First-principles data

## trigonal Hf$_2$Ti$_3$MoN$_6$ [P-3m1]
WC results
remark: doubtful: it includes the strain energy of another functional's geometry
formation enthalpy: -1.89 eV/atom

## tetragonal TaGeP [P4/nmm]
revTPSS results
remark: doubtful: it includes the strain energy of another functional's geometry
formation enthalpy: -0.53 eV/atom

## tetragonal MnPdCuGe$_2$ [I-4m2]
DFT-HSE06 results
formation enthalpy: -0.14 eV/atom

## monoclinic In$_3$AlN$_2$SbP [Cm]
DFT-r2SCAN results
formation enthalpy: -0.10 eV/atom

## cubic Ba$_3$InO [Pm-3m]
rMS-RPBEl results
formation enthalpy: -1.19 eV/atom

## trigonal NiPtPb$_2$ [P-3m1]
DFT-HSE06 results
formation enthalpy: -0.20 eV/atom

## Bi2O2BrI [P4mm]
PBEsol+D3(BJ) results
remark: doubtful: it relaxed to a cell whose proportions differ from the given one's by over 8%
formation enthalpy: -1.37 eV/atom

## tetragonal LaAu$_2$Ge$_2$ [I4/mmm]
WC results
formation enthalpy: -0.66 eV/atom

## cubic CaMgScIn [F-43m]
RPA@r²SCAN results
formation enthalpy: -0.24 eV/atom

## orthorhombic In$_6$NP$_5$ [Pmm2]
r²SCAN+D3(BJ)-ATM results
formation enthalpy: -0.26 eV/atom

## Ir2Si [Fm-3m]
RPA@r²SCAN results
formation enthalpy: -0.39 eV/atom

## MoRhP [P-62m]
DFT (LDA) results
remark: doubtful: it includes the strain energy of another functional's geometry
formation enthalpy: -0.66 eV/atom

## trigonal In$_2$Al$_4$P$_3$Sb$_3$ [P3m1]
DFT-PBEsol results
formation enthalpy: -0.20 eV/atom

## tetragonal W$_4$GaGe [P4/mmm]
optB88-vdW results
remark: doubtful: it includes the strain energy of another functional's geometry
formation enthalpy: 0.31 eV/atom

## tetragonal MgCuCd$_2$Se$_4$ [I-42m]
DFT-r2SCAN results
formation enthalpy: -0.72 eV/atom

## orthorhombic ZrTiPbN$_2$ [Cmcm]
DFT-HSE06 results
formation enthalpy: -1.04 eV/atom

## BaCaMgTe3 [Cmcm]
optB88-vdW results
remark: doubtful: it includes the strain energy of another functional's geometry
formation enthalpy: -1.52 eV/atom

## hexagonal LaN [P6$_3$/mmc]
DFT-r2SCAN results
formation enthalpy: -1.48 eV/atom
experiment: LaN (NaCl type, Fm-3m): formation enthalpy = -72 kcal/mol, or -1.56 eV/atom

## trigonal InGaPAs [P3m1]
DFT-PBEsol results
formation enthalpy: -0.25 eV/atom

## Be3CdSe2Te2 [R3m]
DFT-r2SCAN results
formation enthalpy: -0.61 eV/atom

## trigonal TiCrSe$_2$ [P-31m]
N12 results
remark: doubtful
formation enthalpy: -0.62 eV/atom

## Y2C3N6 [C2/m]
MS1 results
formation enthalpy: -0.83 eV/atom

## trigonal VSiGe [P3$_2$12]
DFT-PBEsol results
formation enthalpy: -0.40 eV/atom

## cubic Cu$_3$AuIn$_8$ [Pm-3m]
rMS-RPBEl results
formation enthalpy: -0.10 eV/atom

## orthorhombic Cs$_3$RbSr$_2$Ca$_2$As$_4$ [Fmm2]
r²SCAN+D3(BJ) results
remark: doubtful: it includes the strain energy of another functional's geometry
formation enthalpy: -1.03 eV/atom

## AlSc2Hf [P4/mmm]
PET-MAD-S 1.6 (machine-learned potential) results
formation enthalpy: -0.22 eV/atom

## trigonal Ta$_2$W$_3$C$_2$N$_3$ [P3m1]
vdW-DF3-opt2 results
formation enthalpy: -0.65 eV/atom

## NaAgHgSiSeTe3 [P1]
SG4 results
formation enthalpy: -0.23 eV/atom

## orthorhombic KNa$_2$AuO$_2$ [Pnnm]
DFT-HSE06 results
formation enthalpy: -1.07 eV/atom

## trigonal V$_2$Fe [P-3m1]
DFT-HSE06 results
formation enthalpy: 0.16 eV/atom

## triclinic SrHfSe$_3$ [P-1]
DFT-r2SCAN results
formation enthalpy: -1.80 eV/atom

## orthorhombic Cu$_2$SiS$_2$Se [Imm2]
r²SCAN+D3(BJ) results
remark: doubtful: it includes the strain energy of another functional's geometry
formation enthalpy: -0.52 eV/atom